Simulation summary

* NbW₃S₇Se [P3m1], +0.75% biaxial strain in the (0001) plane: GFN1-xTB (tight binding) electronic density of states near the Fermi level (within about 0.4 eV) 0.312 states/eV per atom
* SrMg₂AlGe [I4mm]: r2SCAN meta-GGA (remark: doubtful: the average over energy may be far from the value at the Fermi level itself, and can even change the other way) electronic density of states near the Fermi level (within about 0.4 eV) 0.283 states/eV per atom